First-principles data

We ran ωB97M-V//ωB97X-D3(BJ) on the gas-phase dissociation iBu⁺ (rearranged) → C3H6⁺ + CH3 (parent molecule: isobutyl radical) (remark: not checked against measurements) and found that its dissociation energy at 0 K is 4.01 eV.

When the gas-phase dissociation SiMeBr⁺ → SiMe⁺ + Br is calculated with ωB97M-V//ωB97X-D3(BJ) (remark: not checked against measurements), the dissociation energy at 0 K is 2.17 eV.